We ran r2SCAN+rVV10 on an N atom (in C2H6N; bonded to H and 2 C, and to Al of the surface) of reacted Sn(NMe2)4 (split into C4H12N2Sn (on Al and N), C2H6N (on Al and N) and C2H6N (on Al)) on bare AlN(10-10) (coverage 0.59 per nm²) (remark: other products may be lower) and found that its bond length N-H is 1.03 Å, its shortest bond length N-C is 1.48 Å, its longest bond length N-C is 1.50 Å, its bond length N-Al (to the surface) is 2.02 Å and its height above the adsorbate-free surface's top heavy atom is 1.6 Å.